With PBEsol, we obtain for SnSi5C6 (space group R3) ([0001] axis strained uniaxially by -2%) a hole mass (harmonic mean over directions) of 0.803 m_e, an energy relative to the unstrained cell of 6.813 meV/atom and a uniaxial stress, positive in tension of -9.747 GPa.
With OFR2, we obtain for FeTe (space group P63/mmc) a calculated band gap of 0.00 eV.
Calculations on AgSbS16F6 (space group C2/c) (pressurized to 0.5 GPa) with rVV10 yield a calculated smallest direct gap of 2.318 eV.
Calculations on ordered Pb2SnS1.5Se1.5 (space group Cm) (biaxially strained by -1.5% in the (100) plane) with PET-OMAD-S (machine-learned potential) yield an energy relative to the unstrained cell of 1.987 meV/atom and a mean in-plane stress, positive in tension of -0.787 GPa.
Calculations on ordered WS0.75Se1.25 (space group Pm) (biaxially strained by +1.6% in the (001) plane) with r2SCAN+D3(BJ) yield a volume of 20.0 Å³/atom.
Calculations on WCo2Zn (space group P4/mmm) with r2SCAN yield a density of states within about 0.2 eV of the Fermi level of 0.634 states/eV per atom, a mean Fermi velocity of 4.536 10⁵ m/s, a shear modulus (Hill average) of 111.4 GPa, a Young's modulus (Hill average) of 288.1 GPa, an elastic constant C11 of 402.1 GPa and an elastic constant C12 of 137.0 GPa.
Calculations on Ni3PtAu2Cu9 (space group Cm) with PBEsol yield an energy of formation of 0.08 eV/atom.
Calculations on ordered Sc0.25Al0.5Ga0.25N (space group Cmmm) with PBEsol yield a volume of 9.4 Å³/atom.
Calculations on Ni3Ag2Cu2 (space group I4mm) with SevenNet-l3i5 (machine-learned potential) yield a shear modulus (Hill average) of 46.09 GPa, a Young's modulus (Hill average) of 124.4 GPa, an elastic constant C11 of 215.3 GPa, an elastic constant C12 of 88.56 GPa, an elastic constant C13 of 121.7 GPa and an elastic constant C33 of 151.2 GPa.
With SevenNet-l3i5 (machine-learned potential), we obtain for Pt2Co3Ni2Al7 (space group P2/m) (+3% shear strain between [010] and [100]) an energy relative to the unstrained cell of 2.736 meV/atom and a shear stress of 2.314 GPa.
With PBEsol, we obtain for LaOsAl4 (space group Pmma) (biaxially strained by +2.4% in the (010) plane) a volume of 19.6 Å³/atom.
Calculations on BeP2 (space group P2_1/c) (biaxially strained by +1% in the (010) plane) with DSH yield a calculated smallest direct gap of 1.927 eV.